Within one-shot HSE06 on r2SCAN+rVV10 orbitals and geometries, a free-standing Hf0.5Zr0.5O2 slab (parent phase: polar orthorhombic Pca21, orientation: (001), cation layers: 6) (slab with 1 HF taken up per side in a 26 Å² cell, c as the polar axis, Hf planes alternating with Zr planes, positive/negative faces defined as cut) (remark: not checked against measurements; the film left that phase as it relaxed, and what it became depends on the search) is found to have a surface excess energy per unit area relative to the parent crystal and gaseous HF at 0 K, averaged over both sides of -0.009 J/m2 and a total energy referenced to the bulk monoclinic (P21/c) crystal and isolated HF molecules at T = 0 K of 64.3 meV per cation.